ab initio molecular dynamics (r2SCAN, at a learned potential's melting point) gives Ni2Sc5 (C2/c) (temperature: melting, phases: both) a solid-phase volume Vs at the calculated Tm (AIMD) of 20.76 Å3/atom.
DFT (r2SCAN) predicts that Pt4FeTm (F-43m) has a mass per unit volume of 16.10 g cm⁻³ and an energy above the convex hull of competing phases of 291 meV per atom.
DFT (r2SCAN) predicts that ScW2CoB3 (Cmcm) has a theoretical bandgap energy of 0.00 eV.
r2SCAN+U predicts that CdInSnMoO6 (R3) has a bulk elastic modulus of 180 GPa.
DFT (r2SCAN) predicts that Al3B (R-3m) has an enthalpy of formation of 0.02 eV per atom.
DFT (r2SCAN) predicts that Sc2Br3 (C2/m) has a V/N of 29.6 Å3/atom.
DFT (r2SCAN) gives AuRu3Sc (Cm) a mass per unit volume of 11.79 g cm⁻³, an energy above the convex hull of competing phases of 348 meV per atom, a cohesive energy per atom of 5.31 eV per atom and a DOS(EF) of 0.96 per eV per atom.
DFT (r2SCAN) predicts that CaMn3O4 (Pmn21) has an enthalpy of formation of -2.19 eV per atom.
DFT (r2SCAN) gives AgSiF6 (P-1) (remark: the magnetic order is undecided) a site magnetic moment (max.) of 0.62 μB and a Js of 0.12 T.
DFT (r2SCAN) gives Zn4ScGe2 (P-3m1) a mass per unit volume of 5.88 g cm⁻³, a cohesive energy per atom of 2.76 eV per atom and a DOS(EF) of 0.186 per eV per atom.
DFT (r2SCAN) gives WLa2O5 (C2/m) a theoretical bandgap energy of 0.40 eV.
the learned potential PET-MAD, at its own relaxed structure and not DFT's predicts that Pd3Bi4S10 (P2/m) has an equilibrium volume predicted by a machine-learned interatomic potential of 23.95 Å3/atom, a MLFF-predicted E_form after MLFF relaxation of -0.338 eV per atom and an energy relative to competing phases from a machine-learning potential at its own optimized geometries of 87 meV per atom.